Computed values

(112)-oriented Ga<sub>2</sub>SnBi<sub>2</sub> surface (I4/mmm); r2SCAN+rVV10 (remark: perhaps lowered by a distortion); surface energy per unit area: 0.41 J/m²
quadruple perovskite LaCu<sub>3</sub>V<sub>4</sub>O<sub>12</sub>; r2SCAN; average volume per atom: 9.9 Å3/atom
(10-12)-oriented Ag<sub>5</sub>Ga<sub>6</sub>O<sub>12</sub> surface (P-3m1); r2SCAN; surface energy per unit area: 0.98 J/m²
(10-10)-oriented HfWC<sub>2</sub> surface (P6<sub>3</sub>/mmc); r2SCAN; surface energy per unit area: 2.98 J/m²
Na<sub>2</sub>Ho<sub>3</sub>Ir<sub>4</sub>Ge<sub>10</sub> (P4/mbm), face: (0 0 1); r2SCAN; mean surface energy of the equilibrium morphology: 1.15 J/m²; percentage area of the main crystallographic form in the equilibrium habit: 22 %; flatness of the minimum-surface-energy crystal shape: 1.05; equilibrium crystal shape (ECS) elongation: 1; equilibrium crystal shape (ECS) sphericity Ψ: 0.97; formation energy ΔE<sub>f</sub> for a 5 nm crystallite: -0.408 eV atom⁻¹
CuMgF6 (P-1); r2SCAN+rVV10; average volume per atom: 10.9 Å3/atom
(312)-oriented AgCuAl<sub>2</sub>S<sub>4</sub> surface (I-4); r2SCAN+rVV10; surface energy per unit area: 0.83 J/m²
CuSc<sub>2</sub>AsS<sub>2</sub> (R3m); r2SCAN+rVV10; magnetic moment per atom: 0.00 Bohr magnetons per atom
Mg<sub>3</sub>In<sub>28</sub>CrN<sub>32</sub> (P1); r2SCAN; average volume per atom: 15.2 Å3/atom
Rh<sub>2</sub>InSn<sub>2</sub>Sb (Fmm2); r2SCAN; magnetic moment per atom: 0.00 Bohr magnetons per atom
Sc3Ni7B2 (P63/mmc), (20-21) surface, no spin; PBEsol; surface energy per unit area: 2.34 J/m²
CdTi<sub>4</sub>(AsO<sub>4</sub>)<sub>6</sub> (P-1); r2SCAN; shear elastic modulus: 43 GPa; elastic modulus: 102 GPa
IrAl<sub>2</sub> (Fm-3m); r2SCAN; average volume per atom: 16.7 Å3/atom
cubic lithium zinc antimonide; r2SCAN; mass density: 5.28 g/cm3; formation energy ΔE<sub>cp</sub> relative to the most competing phases: -48 meV per atom; E<sub>coh</sub>: 2.32 eV atom⁻¹ [expt.: LiZnSb (GaGeLi type, P63mc): density = 5.222 g/cm³]
(001)-oriented potassium molybdate surface (C2/m); r2SCAN+rVV10; surface energy per unit area: 0.33 J/m²
Os<sub>3</sub>As<sub>2</sub>S<sub>4</sub> (P2<sub>1</sub>/c), temperature: 300; HSE06; HSE06 lattice thermal conductivity κ<sub>lat</sub> in the c direction at 300 K from the phonon Boltzmann equation: 30.55 W m⁻¹ K⁻¹